DFT results

| compound | case | functional | remark | result |
|---|---|---|---|---|
| gas-phase dissociative electron attachment e⁻ + nPrOH → CH3CH2CH2O + H⁻ | parent molecule: 1-propanol | CCSD(T)//ωB97X-D3(BJ) | not checked against measurements | 0 K thermochemical threshold energy 3.71 eV |
| gas-phase dissociative electron attachment e⁻ + InMe2(O2CH) → InMe2⁻ + O2CH | - | ωB97M-V//ωB97X-D3(BJ) | not checked against measurements | 0 K thermochemical threshold energy 3.51 eV |
| the gas-phase dissociative electron attachment e⁻ + Sn(NH2)3 → Sn(NH2)2 + NH2⁻ | - | B2GP-PLYP-D3(BJ)//ωB97X-D3(BJ) | not checked against measurements | 0 K thermochemical threshold energy 0.51 eV |
| fragmentation of gaseous SiCl(OH) into SiCl and OH⁻ upon electron capture | - | CCSD(T)//ωB97X-D3(BJ) | not checked against measurements | 0 K thermochemical threshold energy 3.53 eV |
| O-vacancy defect with both H and F introduced, close to the am-SiO<sub>2</sub>/am-InGaZnO<sub>4</sub> interface in model 2 | 1.7 Å into the a-SiO<sub>2</sub> from interface 1 | HISS | one site in one model; the defect moves or rebonds away from this site; the same calculation in HSE06 missed its lab check | ε(+2/0) − E<sub>VBM</sub>, a-InGaZnO<sub>4</sub> 2.21 eV |
| wurtzite Al<sub>0.75</sub>Sc<sub>0.25</sub>N doped with Ca on 6.25% of cation sites and charge-compensated by vacancies on 2.08% of the N sites | σ = 0, Al<sub>33</sub>Sc<sub>12</sub>Ca<sub>3</sub>N<sub>47</sub> SQS (one configuration), homogeneous P reversal, wurtzite → h-BN-like → inverted wurtzite | HSE06 on r2SCAN+rVV10 geometries | not checked against measurements | transition-state energy for polarization switching, relative to the initial polar state 86.8 meV per formula unit |
| monoclinic (P21/c) Hf0.5Zr0.5O2 with Nd on 12.5% of the cation sites and compensating vacancies on 3.12% of the O sites | stress-free, one quasi-random Hf14Zr14Nd4O62 cell | r2SCAN+rVV10 | - | average transverse effective charge Z*<sub>T</sub> of Nd 4.12 e; average transverse effective charge Z*<sub>T</sub> of Hf 5.13 e; average transverse effective charge Z*<sub>T</sub> of Zr 5.19 e; average transverse effective charge Z*<sub>T</sub> of O -2.60 e |
| GaN:O in the held-flat layered hexagonal structure, O on 12.5% of anion sites, compensating cation vacancies on 4.17% of cation sites | no applied stress or strain, modeled with a Ga<sub>46</sub>N<sub>42</sub>O<sub>6</sub> cell | LDA | the same calculation in HSE06 missed its lab check | calculated band gap (counting any defect levels) 1.6 eV |
| amorphous WO<sub>3</sub> with 4.1 × 10¹⁴ OH/cm² (model of W native oxide) | reaction O-H* + MoO2Cl2 → O-MoO2Cl* + HCl at a full inhibitor layer of ethanol (bound by EtOH + OH* → C2H5O* + H2O; 3.4 per nm²), lateral cell area: 1.46 nm² | HSE06-D3(BJ)//r2SCAN+rVV10 | not checked against measurements; one patch of a glass that a learned potential made | TS energy relative to separated reactants 0.46 eV; activation barrier relative to the adsorbed state 1.34 eV; ΔE<sub>TS</sub> = E<sub>TS</sub>(with inhibitor) − E<sub>TS</sub>(without inhibitor), best site on each surface 0.78 eV; ΔE, separated reactants → adsorbed products 0.08 eV; overall reaction energy, separated reactants to separated products 0.34 eV |
| amorphous MoO<sub>3</sub> with 4.1 × 10¹⁴ OH/cm² (model of Mo native oxide) | reaction O-H* + MoF6 → O-MoF5* + HF, lateral cell area: 1.46 nm² | HSE06-D3(BJ)//r2SCAN+rVV10 | not checked against measurements; one patch of a glass that a learned potential made | overall reaction energy, separated reactants to separated products 0.02 eV |
| dissociation of Zr(GeH<sub>3</sub>)Cl<sub>3</sub>⁺ into ZrCl<sub>3</sub>⁺ and GeH<sub>3</sub> in the gas phase | - | ωB97M-V//ωB97X-D3(BJ) | not checked against measurements | energy change on dissociation at 0 K 1.32 eV |
| oxygen vacancy (V_O) close to the interface between amorphous HfO<sub>2</sub> and amorphous In<sub>3</sub>GaZn<sub>2</sub>O<sub>8</sub> | layer: amorphous In<sub>3</sub>GaZn<sub>2</sub>O<sub>8</sub>, distance from interface 1: 6.4 Å, bonded atoms: 1 Ga + 2 In + 1 Zn | HSE06 | one site in one model; this method missed its lab check | isotropic hyperfine coupling constant A<sub>iso</sub> of the 69Ga nucleus with the most spin density, charge state +1 2152.7 MHz |
| adatom of lanthanum on the C15 Al<sub>2</sub>La(331) surface with lanthanum as the outermost layer | bulk-truncated surface, most stable termination | RPBE | the same calculation in r2SCAN missed its lab check on pure metals' adatoms; its lowest form is La on Al's site plus Al adatom; a lower path may exist; uses lower magnetic states in which it wasn't relaxed; this ideal face wouldn't be stable in equilibrium | E<sub>m⊥</sub>, migration barrier perpendicular to the [-110] direction 1.61 eV; saddle-point energy E<sub>sp</sub> for jumps transverse to [-110], measured from the unreconstructed defect 1.59 eV |
| aqueous cleavage of the Zn-O bond of Zn(OH)(H2O)2-OZn(OH)(H2O)2 (a cluster model of an oxide of In, Ga, Zn or Sn, such as IGZO or ITO) by NH2OH (by its O) | 3 additional explicit water molecules, 1 M etchant, pathway in which the metal first binds the incoming group | LC-ωPBE-D3(BJ)/SMD//B3LYP-D4 | this method missed its lab check; includes the metal's uptake of water; the metal may hold too few waters; forms with a further bridge, which can be much lower, were left out | free energy of the pre-reaction complex with respect to the isolated reactants at 25 °C -7.7 kJ/mol; free energy of the Zn–O bond-forming transition state TS1 relative to the isolated reactants at 25 °C 14.8 kJ/mol; relative Gibbs energy ΔG of the intermediate (bond uncleaved, incoming non-water group bound to the metal, 25 °C, separated reactants as zero) -12.2 kJ/mol; relative free energy of TS2 at 25 °C (Zn-O cleavage, separated reactants taken as zero) 34.0 kJ/mol; ΔG(separated reactants → product complex) at 25 °C 11.1 kJ/mol |
| regular N atom near the interface of nitrided SiO2 on the polar faces of 4H-SiC | 1.1 Å into the amorphous SiO2 from interface 1, the Si face, (0001), of 4H-SiC against nitrided SiO2, total charge +1, reaction: H in a bond of the channel → H on the interface's N | r2SCAN + transition-state theory with a kT/h prefactor | one path at one site in one model; not checked against measurements | log10 k<sub>f</sub> (k<sub>f</sub> in s⁻¹, ZPE-corrected) at 125 °C 8.4; log10 k<sub>f</sub> (k<sub>f</sub> in s⁻¹, ZPE-corrected) at 400 °C 10.5 |
| TMIn adsorbed on the clean Ir(111) surface | coverage 0.98 per nm², reacted: split into InCH3 (on Ir) and 2 × CH3 (on Ir), 2 In-C bonds opened | r2SCAN+rVV10 | - | adsorption energy contribution from nonlocal vdW correlation -0.68 eV |